First-principles data

reaction AlH3(N(CH3)3)* → AlH3* + N(CH3)3* on Ir(111) precovered with 3.1 acac per nm², 1.61 nm² cell, acac: acetylacetonate
functional: optB88-vdW//rev-vdW-DF2
remark: the same calculation in rev-vdW-DF2 missed its lab check on clean surfaces' barriers; a bond is so stretched that an adsorbate may be little more than its pieces; the layer rearranges into a higher form than its reference, and a lower one may exist; an adsorbed state may be short-lived; it may split as it lands; the layer has a lower arrangement that the search missed; the barrier may be far too high, as the path may not begin at the reactant's lowest pose; the search may have missed a lower arrangement of the layer; only an estimate, as no saddle converged
Ea from the adsorbed reactant: 1.51 eV

HCOOH(a) → CHOH(a) + O(a) on the Rh(100) facet
functional: rev-vdW-DF2
remark: this method missed its lab check
Ea from the adsorbed reactant: 0.85 eV
TS energy vs. gas-phase reactant: 0.07 eV